Simulation summary

NiAl(110) (clean surface), I atom (bonded to Ti, and to Al of the surface; one of 2 alike) of intact adsorbed TiI4, coverage 1.08 per nm² by r2SCAN on r2SCAN+rVV10 geometries (remark: at best metastable, as a reacted form is lower) -> Bader charge of I (ground state) -0.56 e, Bader charge of I (with the core hole, counting its charge) -0.04 e, adsorbate's gain of Bader electrons with the core hole (which overstates the charge transfer) 0.69
gaseous zirconium tetraiodide (ZrI4), I atom (bonded to Zr; one of 4 alike), isolated molecule by r2SCAN on r2SCAN+rVV10 geometries -> Bader charge of I (ground state) -0.48 e, Bader charge of I (with the core hole, counting its charge) 0.15 e
Ir(111)-(2×2)-O (θ = 1/4, fcc sites), I atom (bonded to H, and to Ir of the surface; donating an H bond to O) of intact adsorbed HI, coverage 0.98 per nm² by r2SCAN on r2SCAN+rVV10 geometries (remark: at best metastable, as a reacted form is lower) -> Bader charge of I (ground state) 0.29 e, Bader charge of I (with the core hole, counting its charge) 0.43 e, adsorbate's gain of Bader electrons with the core hole (which overstates the charge transfer) 0.69
Mo(110), with half a layer of O in threefold hollows (2×1), I atom (bonded to Hf) of intact adsorbed HfI4, coverage 0.89 per nm² by r2SCAN on r2SCAN+rVV10 geometries (remark: a charge-transfer final state, so the main line may lie higher) -> Bader charge of I (with the core hole, counting its charge) 0.04 e, adsorbate's gain of Bader electrons with the core hole (which overstates the charge transfer) 0.75
hydroxylated (-111) face of monoclinic-phase HfO2 bearing 2.3 terminal and 2.3 bridging OH groups per square nanometer, I atom (in HfI3; bonded to Hf) of reacted HfI4 (split into HfI3 (on Hf and O) and I (on Hf)), coverage 0.76 per nm² by r2SCAN on r2SCAN+rVV10 geometries (remark: other products may be lower) -> Bader charge of I (ground state) -0.55 e, Bader charge of I (with the core hole, counting its charge) 0.14 e, adsorbate's gain of Bader electrons with the core hole (which overstates the charge transfer) 0.20
adsorbate-free Rh(111), I atom (in ISi; bonded to Si) of reacted SiI4 (split into ISi (on Rh) and 3 × I (on Rh)), coverage 1.01 per nm² by r2SCAN on r2SCAN+rVV10 geometries (remark: other products may be lower; a charge-transfer final state, so the main line may lie higher) -> Bader charge of I (with the core hole, counting its charge) 0.01 e, adsorbate's gain of Bader electrons with the core hole (which overstates the charge transfer) 1.00
adsorbate-free Ru(0001), I atom (bonded to H, and to Ru of the surface) of intact adsorbed HI, coverage 0.99 per nm² by r2SCAN on r2SCAN+rVV10 geometries (remark: at best metastable, as a reacted form is lower) -> Bader charge of I (ground state) 0.16 e, Bader charge of I (with the core hole, counting its charge) 0.31 e, adsorbate's gain of Bader electrons with the core hole (which overstates the charge transfer) 0.81
hydroxyl-terminated α-Al2O3(0001) at a bridging OH coverage of 15.3 nm⁻², I atom (bonded to Zr; accepting 2 H bonds from O; one of 4 alike) of intact adsorbed ZrI4, coverage 0.73 per nm² by r2SCAN on r2SCAN+rVV10 geometries -> Bader charge of I (ground state) -0.57 e, Bader charge of I (with the core hole, counting its charge) 0.07 e, adsorbate's gain of Bader electrons with the core hole (which overstates the charge transfer) 0.17, range of the initial-state I 3d5/2 shifts over the like atoms (highest less lowest) 0.17 eV
CdTe [F-43m], I on Te's site at the intrinsic stacking fault on (111), charge +1 by r2SCAN -> Bader charge of I (on the site nearest the fault plane) -0.50 e, distance from I to its nearest atom (on the site nearest the fault plane) 3.097 Å, Bader charge of I (far from the fault) -0.50 e, distance from I to its nearest atom (far from the fault) 3.095 Å
Cu [Fm-3m], interstitial I, most stable site, I takes a site of Cu and pushes that atom out, I next to 13 Cu, host Cu displaced off the lattice sites by r2SCAN -> Bader charge of I -0.13 e, Bader volume of I 20.0 Å³
(0001) surface of β-Si3N4 with NH2 and NH coverages of 6.0 and 6.0 nm⁻², I atom (bonded to Hf; accepting 2 H bonds from N; one of 4 alike) of intact adsorbed HfI4, coverage 0.67 per nm² by r2SCAN on r2SCAN+rVV10 geometries -> Bader charge of I (ground state) -0.54 e, Bader charge of I (with the core hole, counting its charge) 0.09 e, adsorbate's gain of Bader electrons with the core hole (which overstates the charge transfer) 0.13, range of the initial-state I 3d5/2 shifts over the like atoms (highest less lowest) 0.22 eV